First-principles data

Zn3ScAlO6 (R3m) by DFT-r2SCAN => position of the strongest Raman peak 385 1/cm, percentage contribution of the strongest mode to the total integrated Raman intensity 64, Raman scattering efficiency S of the strongest mode 56 ×10⁻⁹ per cm per sr, total Raman efficiency S_tot 87 ×10⁻⁹ per cm per sr, average high-frequency dielectric constant ε∞ 3.82
LaInTeO6 (P-31c) by DFT-r2SCAN => position of the strongest Raman peak 700 1/cm, percentage contribution of the strongest mode to the total integrated Raman intensity 44, Raman scattering efficiency S of the strongest mode 220 ×10⁻⁹ per cm per sr, total Raman efficiency S_tot 490 ×10⁻⁹ per cm per sr, average high-frequency dielectric constant ε∞ 3.68
AsS2 (C2) by r²SCAN+rVV10 and r²SCAN => position of the strongest Raman peak 161 1/cm, percentage contribution of the strongest mode to the total integrated Raman intensity 21, Raman scattering efficiency S of the strongest mode 3900 ×10⁻⁹ per cm per sr, total Raman efficiency S_tot 19000 ×10⁻⁹ per cm per sr, average high-frequency dielectric constant ε∞ 7.21
Ni2Sc2O7 (Fd-3m) by r²SCAN+U and r²SCAN => position of the strongest Raman peak 541 1/cm, percentage contribution of the strongest mode to the total integrated Raman intensity 41, Raman scattering efficiency S of the strongest mode 4600 ×10⁻⁹ per cm per sr, total Raman efficiency S_tot 11000 ×10⁻⁹ per cm per sr, average high-frequency dielectric constant ε∞ 10.33
pyrite-type MgSe2 (Pa-3) by DFT-r2SCAN => position of the strongest Raman peak 273 1/cm, percentage contribution of the strongest mode to the total integrated Raman intensity 40, Raman scattering efficiency S of the strongest mode 3400 ×10⁻⁹ per cm per sr, total Raman efficiency S_tot 8600 ×10⁻⁹ per cm per sr, average high-frequency dielectric constant ε∞ 6.42
BaSrSeS (R3m) by r²SCAN+rVV10 and r²SCAN => position of the strongest Raman peak 205 1/cm, percentage contribution of the strongest mode to the total integrated Raman intensity 31, Raman scattering efficiency S of the strongest mode 13 ×10⁻⁹ per cm per sr, total Raman efficiency S_tot 41 ×10⁻⁹ per cm per sr, average high-frequency dielectric constant ε∞ 4.60
Cu4TiSe4 (I-42m) by DFT-r2SCAN => position of the strongest Raman peak 244 1/cm, percentage contribution of the strongest mode to the total integrated Raman intensity 47, Raman scattering efficiency S of the strongest mode 12000 ×10⁻⁹ per cm per sr, total Raman efficiency S_tot 24000 ×10⁻⁹ per cm per sr, average high-frequency dielectric constant ε∞ 9.78
Ba2YScO5 (Cmc21) by DFT-r2SCAN => position of the strongest Raman peak 55 1/cm, percentage contribution of the strongest mode to the total integrated Raman intensity 15, Raman scattering efficiency S of the strongest mode 39 ×10⁻⁹ per cm per sr, total Raman efficiency S_tot 260 ×10⁻⁹ per cm per sr, average high-frequency dielectric constant ε∞ 3.95
BiMg2AlO6 (R3) by DFT-r2SCAN => position of the strongest Raman peak 660 1/cm, percentage contribution of the strongest mode to the total integrated Raman intensity 63, Raman scattering efficiency S of the strongest mode 1800 ×10⁻⁹ per cm per sr, total Raman efficiency S_tot 2900 ×10⁻⁹ per cm per sr, average high-frequency dielectric constant ε∞ 4.24
Se2S (C2) by r²SCAN+rVV10 and r²SCAN => position of the strongest Raman peak 331 1/cm, percentage contribution of the strongest mode to the total integrated Raman intensity 29, Raman scattering efficiency S of the strongest mode 7900 ×10⁻⁹ per cm per sr, total Raman efficiency S_tot 27000 ×10⁻⁹ per cm per sr, average high-frequency dielectric constant ε∞ 8.19
Sr5CaAl2O8F2 (Fmm2) by DFT-r2SCAN => position of the strongest Raman peak 679 1/cm, percentage contribution of the strongest mode to the total integrated Raman intensity 14, Raman scattering efficiency S of the strongest mode 7.3 ×10⁻⁹ per cm per sr, total Raman efficiency S_tot 52 ×10⁻⁹ per cm per sr, average high-frequency dielectric constant ε∞ 3.20
Be(H2PO2)2 (P41212) by r²SCAN+rVV10 and r²SCAN => position of the strongest Raman peak 2449 1/cm, percentage contribution of the strongest mode to the total integrated Raman intensity 27, Raman scattering efficiency S of the strongest mode 110 ×10⁻⁹ per cm per sr, total Raman efficiency S_tot 430 ×10⁻⁹ per cm per sr, average high-frequency dielectric constant ε∞ 2.46
SrSe3 (P-421m) by r²SCAN+rVV10 and r²SCAN => position of the strongest Raman peak 229 1/cm, percentage contribution of the strongest mode to the total integrated Raman intensity 43, Raman scattering efficiency S of the strongest mode 18000 ×10⁻⁹ per cm per sr, total Raman efficiency S_tot 41000 ×10⁻⁹ per cm per sr, average high-frequency dielectric constant ε∞ 8.02
C12H6N2O4Pb (Pmn21) by r²SCAN+rVV10 and r²SCAN => position of the strongest Raman peak 1317 1/cm, percentage contribution of the strongest mode to the total integrated Raman intensity 17, Raman scattering efficiency S of the strongest mode 880 ×10⁻⁹ per cm per sr, total Raman efficiency S_tot 5300 ×10⁻⁹ per cm per sr, average high-frequency dielectric constant ε∞ 3.71
LaTiNbO6 (C2) by DFT-r2SCAN => position of the strongest Raman peak 620 1/cm, percentage contribution of the strongest mode to the total integrated Raman intensity 9, Raman scattering efficiency S of the strongest mode 130 ×10⁻⁹ per cm per sr, total Raman efficiency S_tot 1500 ×10⁻⁹ per cm per sr, average high-frequency dielectric constant ε∞ 4.78
Ca2TaWN5 (Cmc21) by DFT-r2SCAN => position of the strongest Raman peak 79 1/cm, percentage contribution of the strongest mode to the total integrated Raman intensity 18, Raman scattering efficiency S of the strongest mode 2600 ×10⁻⁹ per cm per sr, total Raman efficiency S_tot 14000 ×10⁻⁹ per cm per sr, average high-frequency dielectric constant ε∞ 6.96
CaSb2F12 (C2) by r²SCAN+rVV10 and r²SCAN => position of the strongest Raman peak 620 1/cm, percentage contribution of the strongest mode to the total integrated Raman intensity 38, Raman scattering efficiency S of the strongest mode 51 ×10⁻⁹ per cm per sr, total Raman efficiency S_tot 130 ×10⁻⁹ per cm per sr, average high-frequency dielectric constant ε∞ 2.08
HgBeTe2 (Pmc21) by r²SCAN+rVV10 and r²SCAN => position of the strongest Raman peak 134 1/cm, percentage contribution of the strongest mode to the total integrated Raman intensity 39, Raman scattering efficiency S of the strongest mode 6200 ×10⁻⁹ per cm per sr, total Raman efficiency S_tot 16000 ×10⁻⁹ per cm per sr, average high-frequency dielectric constant ε∞ 9.27
LiGe2N3 (Cmc21) by DFT-r2SCAN => position of the strongest Raman peak 374 1/cm, percentage contribution of the strongest mode to the total integrated Raman intensity 25, Raman scattering efficiency S of the strongest mode 170 ×10⁻⁹ per cm per sr, total Raman efficiency S_tot 660 ×10⁻⁹ per cm per sr, average high-frequency dielectric constant ε∞ 4.81
Mg2CdSeS2 (Cmc21) by r²SCAN+rVV10 and r²SCAN => position of the strongest Raman peak 159 1/cm, percentage contribution of the strongest mode to the total integrated Raman intensity 22, Raman scattering efficiency S of the strongest mode 49 ×10⁻⁹ per cm per sr, total Raman efficiency S_tot 220 ×10⁻⁹ per cm per sr, average high-frequency dielectric constant ε∞ 4.46
Ga2Al4O9 (P-3c1) by DFT-r2SCAN => position of the strongest Raman peak 755 1/cm, percentage contribution of the strongest mode to the total integrated Raman intensity 27, Raman scattering efficiency S of the strongest mode 9.5 ×10⁻⁹ per cm per sr, total Raman efficiency S_tot 35 ×10⁻⁹ per cm per sr, average high-frequency dielectric constant ε∞ 3.35
SrAu2GeS4 (I222) by r²SCAN+rVV10 and r²SCAN => position of the strongest Raman peak 315 1/cm, percentage contribution of the strongest mode to the total integrated Raman intensity 32, Raman scattering efficiency S of the strongest mode 3000 ×10⁻⁹ per cm per sr, total Raman efficiency S_tot 9200 ×10⁻⁹ per cm per sr, average high-frequency dielectric constant ε∞ 6.31
Sr4O(SeO3)Se2 (Pm) by DFT-r2SCAN => position of the strongest Raman peak 714 1/cm, percentage contribution of the strongest mode to the total integrated Raman intensity 31, Raman scattering efficiency S of the strongest mode 470 ×10⁻⁹ per cm per sr, total Raman efficiency S_tot 1500 ×10⁻⁹ per cm per sr, average high-frequency dielectric constant ε∞ 4.18
Sr2DySbO6 (P21/c) by DFT-r2SCAN => position of the strongest Raman peak 747 1/cm, percentage contribution of the strongest mode to the total integrated Raman intensity 42, Raman scattering efficiency S of the strongest mode 110 ×10⁻⁹ per cm per sr, total Raman efficiency S_tot 260 ×10⁻⁹ per cm per sr, average high-frequency dielectric constant ε∞ 3.72